PBEsol run on AcFBrI, O substituting for F in a sheet, 1 in 9 (remark: doubtful) finished: work function = 6.76 eV
r2SCAN+rVV10 run on (0001)-oriented rhombohedral BaPb3 surface (R-3m, no. 166), 22.6 Å thick layer finished: work function = 3.12 eV
r2SCAN+D3(BJ) run on (110)-oriented cubic PdAgZn2 surface (Fm-3m, no. 225), 6.5 Å thick layer finished: work function = 4.63 eV
HSE06 run on FePtCu (Imm2), (100) surface, 6.7 Å film finished: work function = 4.26 eV